Calculated properties

We ran r²SCAN on PBEsol geometries on randomly placed Cu atoms on Ni sites in NiSi (Pnma) (3.1 per 100 lattice sites, or 6% of the Ni sites) and found that its approx. Ni share of PDOS(EF) is 77 %, its approx. Si share of PDOS(EF) is 20 % and its approx. Cu share of PDOS(EF) is 3 %.